Calculations on Hg1 Pb2 Sn3 Te6 [P-1] with LDA yield a density of states within about 0.4 eV of the Fermi level of 0.294 states/eV per atom. Calculations on La1 N2 [C2/c] with PBEsol (remark: without LO-TO splitting) yield a highest zone-center phonon of 1349 cm⁻¹. With HSEsol, we obtain for the (100) surface of Nb2RhCo2 [P4/mbm] (13.5 Å film) a density of states within about 0.2 eV of the Fermi level of 0.564 states/eV per atom. With PBEsol, we obtain for Ge1 O8 Si1 Zn4 [I-4] a hole mass (harmonic mean over directions) of 2.838 m_e, a median energy of the optical transitions of 9.666 eV and an energy of mixing from Zn2SiO4 and Zn2GeO4 in the I-42d structure of 3.347 meV/atom. With r²SCAN, we obtain for Mg1 Sb2 Zr1 (10-10) [P-3m1] (7.1-Å-thick slab) a mean distance to the nearest neighbour of 2.872 Å, a distance between the film's outermost nuclei of 5.955 Å and a shortest distance between two atoms of 2.863 Å. With r2SCAN+rVV10, we obtain for neutral As(Pd) (12-fold site) in As1 Pd5 Zr1 [P4/mmm] (28-site supercell) a density of states within about 0.4 eV of the Fermi level of 0.425 states/eV per atom. Calculations on a (110)-oriented film of Ag1 In5 Mg4 (approximately 9 Å thick, with Cd on the outermost In sites) with PBEsol (remark: doubtful) yield a density of states within about 0.2 eV of the Fermi level of 0.435 states/eV per atom. With vdW-DF2, we obtain for strontium metavanadate (001) [C2/c] (11.2-Å-thick slab) a calculated band gap of 2.69 eV. Calculations on Al1 In2 P1 Sb2 (100) [I-4m2] (6.6-Å-thick slab) with PBEsol yield a calculated band gap of 0.00 eV. With r²SCAN, we obtain for a neutral S vacancy (site 3 of 4) in Hf3VS8 [P2/m] (24-atom cell) a density of states within about 0.4 eV of the Fermi level of 0.353 states/eV per atom, a spin polarisation near the Fermi level of 49.41 %, a net spin moment of the cell of 1.442 μB and a largest spin moment on one atom of 1.383 μB. Calculations on neutral Vac(Li) in Ca2 Li1 O6 Re1 [C2/m] (40-site supercell) with r²SCAN yield a mean outward shift of the defect site's first shell of neighbours of 0.092 Å and a largest shift of a host atom of 0.150 Å. With HSE06, we obtain for Ag1 Au3 [P63/mmc] a calculated band gap of 0.00 eV. With r²SCAN, we obtain for Ga2 N1 Sc6 (111) [Fm-3m] (5.0-Å-thick slab) a surface energy of 1.38 J/m². Calculations on the (100) surface of Sc2InN3 [P4/nmm] (4.8 Å film) with MS-B86bl (remark: doubtful: it includes the strain energy of another functional's geometry) yield a surface energy of 2.52 J/m². Calculations on TiCo6Si6 [P6/mmm] with MACE-MPA-0 (machine-learned potential) yield a shear modulus (Hill average) of 103.1 GPa, a Young's modulus (Hill average) of 263.2 GPa, an elastic constant C11 of 317.8 GPa, an elastic constant C12 of 117.6 GPa, an elastic constant C13 of 116.0 GPa and an elastic constant C33 of 447.3 GPa. With HSE06+D3, we obtain for In2TeSe [Cm] a calculated band gap of 1.24 eV. Calculations on a two-dimensional (2D) nanosheet of Hf1 S3 Se3 Sn2 [R3] (1-layer) with r2SCAN+D3(BJ) yield a cleavage energy of 0.29 J/m². Calculations on ordered Zr0.75Ti0.25N (100) [I4/mmm] (9.0-Å-thick slab) with r²SCAN yield a surface energy of 1.54 J/m². Calculations on C2 Cr1 Ta1 (110) [P4/mmm] (6.5-Å-thick slab) with PBEsol yield a mean distance to the nearest neighbour of 2.067 Å, a distance between the film's outermost nuclei of 4.411 Å and a shortest distance between two atoms of 1.917 Å. Calculations on Ag2 Cu1 Ta1 Te4 [P-42m] with PET-OMat-S (machine-learned potential) yield a shear modulus (Hill average) of 10.14 GPa, a Young's modulus (Hill average) of 26.11 GPa, an elastic constant C11 of 37.15 GPa, an elastic constant C12 of 12.23 GPa, an elastic constant C13 of 12.24 GPa and an elastic constant C33 of 36.84 GPa. Calculations on a neutral Se vacancy (site 1 of 2) in Sc5AsSe4 [Immm] (30-atom cell) with r2SCAN+D3(BJ)-ATM+SOC yield a density of states within about 0.4 eV of the Fermi level of 0.560 states/eV per atom. With r²SCAN, we obtain for Nb3Al5 [P4/mmm] a lattice constant a of 3.961 Å and a lattice constant c of 8.285 Å. Calculations on the (11-20) surface of YAuSi [P63mc] (10.6 Å film) with optB88-vdW yield a calculated band gap of 0.00 eV. Calculations on Hf1 Nb5 Ta4 [P4/mmm] with rev-vdW-DF2 (remark: doubtful: it includes the strain energy of another functional's geometry) yield a formation energy of 0.03 eV per atom.